PBEsol on r2SCAN+rVV10 geometries run on BaTiO3–BaZrO3 perovskite superlattice with (111) orientation, 3 and 1 cation planes in turn, stress-free, space group Cm, pseudocubic axes a ≤ b ≤ c (remark: not checked against measurements; functionals give different space groups) finished: mean Born effective charge of Zr along a = 6.72 e, mean Born effective charge of Zr along b = 6.72 e, mean Born effective charge of Zr along c = 6.63 e, mean Born effective charge of O along a = -3.12 e, mean Born effective charge of O along b = -3.12 e, mean Born effective charge of O along c = -3.03 e